At the PBE+D3(BJ) level, SnTi2S6 [P-3m1] shows an a-axis length of 3.481 Å and a lattice parameter c of 16.94 Å.
According to GGA-PBEsol, As substituting for S in O1-lithium titanium disulfide (5.56% As) has an a-axis length of 3.399 Å, a lattice parameter c of 6.196 Å, a mean dopant–neighbour distance over the 6 closest atoms of 2.541 Å and a change in cell volume per atom of 0.929 %.